At the harmonic transition-state theory on optB88-vdW//rev-vdW-DF2 level, the reaction Ir(EtCp)(chd)* + O* → Ir(cyclo[C(CHCH3)CHCHCHCH])(chd)* + OH* on Ir(211) precovered with 7.7 O per nm² (1.82 nm² cell, chd: 1,3-cyclohexadiene) (remark: the same calculation in rev-vdW-DF2 missed its lab check on clean surfaces' barriers; an adsorbate's ring lies on the surface, and has nearly left its metal; may be too fast, as any rise to the separated fragments isn't counted) shows a log10 of the forward reaction rate per site in s⁻¹ at unit coverages and 200 °C of -1.5, a log10 of the forward reaction rate per site in s⁻¹ at unit coverages and 300 °C of 1.1 and a log10 of the forward reaction rate per site in s⁻¹ at unit coverages and 400 °C of 2.9.

According to harmonic transition-state theory on RPBE//rev-vdW-DF2, the reaction Al(EtCp)Cl2* → AlCl2* + (EtCp)* on Al-terminated NiAl(100) (remark: an adsorbate's ring lies on the surface, and has nearly left its metal) has a log10(k_1/s⁻¹), forward step, T = 200 °C of 12.5, a log10(k_1/s⁻¹), forward step, T = 300 °C of 12.5 and a log10(k_1/s⁻¹), forward step, T = 400 °C of 12.6.